When the gas-phase reaction Ru(EtCp)Et(CO)2 + H2 → Ru(EtCp)H(CO)2 + C2H6 is calculated with ωB97M(2)//PBE0-D3(BJ) (remark: not checked against measurements; oxidative addition wasn't searched), the activation enthalpy at 298 K (one step, from separated reactants) is 206.5 kJ/mol. When the gas-phase reaction ZrI4 + H2O → ZrI3(OH) + HI is calculated with PBE0-D3(BJ) (remark: not checked against measurements; the barrier from the reactants' complex may be much higher), the activation enthalpy at 298 K (one step, from separated reactants) is 20.6 kJ/mol and the activation entropy at 298 K and 1 bar (one step, from separated reactants) is -127 J/(mol K).